First-principles data

[r2SCAN] SnZnSeTe (P6_3mc, no. 186), two-dimensional structure, 2 layers (remark: doubtful): EA = 5.58 eV
[HISS] NbCrTe5 (P2_1/m, no. 11), (100) surface plane, 8.8 Å film: calculated bandgap = 0.00 eV